optB88-vdW predicts that Sr2CdO3 in P-3m1 has an average volume per atom of 16 Å³ per atom.
DFT-r2SCAN gives InYAgNaI₆ in R3 (-1% biaxial strain in the (0001) plane) an average volume per atom of 40 Å³ per atom.